Formula & Case & Theory & Remark & Shortest distance from the molecule's H to the surface's O [Å] & Vertical distance of the precursor's Si above the undisturbed layer's highest heavy atom [Å] & Adsorbate net charge from Bader analysis [e] \\
\hline
amorphous SiO2 with 4.1 OH per nm² & tris(tert-butoxy)(hydroxy)silane adsorbed on a full inhibitor layer of (dimethylamino)trimethylsilane (bound by SiMe3(NMe2) + H* → SiC3H9* + C2H7N; 2.8 per nm²), less one molecule per cell,, 1.45 nm² cell & r2SCAN+rVV10 & one patch of a glass that a learned potential made; the slab has a lower form & 1.84 & 1.2 & -0.01 \\